First-principles data

formula & symmetry & system & method & remark & defect formation energy [eV] \\
\hline
Cd2SbPS6 & - & neutral antimony antisite on the cadmium site (Sb(Cd)) in a sheet, 30-atom cell, from the pure elements & DFT-PBE & doubtful: it includes the strain energy of another functional's geometry & 1.7 \\
Mg3ZnO4 & R-3m & neutral O vacancy (next to 3 Mg and 3 Zn), 32-atom cell, from the pure elements & MACE-MPA-0 (machine-learned potential) & - & 5.6 \\
MoSi2C3 & P3m1 & neutral Mo vacancy (site 1 of 2), 48-atom cell, from the pure elements & DFT-PBEsol & - & 3.2 \\
Nb2W2S7Se & Pm & neutral S vacancy (site 2 of 7), 24-atom cell, from the pure elements & PET-MAD-S 1.6 (machine-learned potential) & doubtful: it includes the strain energy of another functional's geometry & 3.6 \\
Cd3Mg3S3Te2Se & P31m, No. 157 & neutral selenium antisite on the tellurium site (Se(Te)), 36-atom cell, from the pure elements & MACE-MPA-0 (machine-learned potential) & - & -0.7 \\
Ge2Si3O10 & C2, No. 5 & neutral silicon vacancy (V(Si)) (site 1 of 2), 30-atom cell, from the pure elements & DFT-PBE & - & 11.9 \\
InGaNAs & R3m & neutral As-on-Ga antisite, 28-atom cell, from the pure elements & DFT (r2SCAN) & doubtful: it includes the strain energy of another functional's geometry & 2.4 \\
Cs2Rb2Cl3Br & Pmm2 & neutral Cs vacancy (site 2 of 2), under +0.8% of biaxial strain in the (100) plane ({110} on the underlying tetragonal axes), 32-atom cell, from the pure elements & MACE-MPA-0 (machine-learned potential) & - & 3.0 \\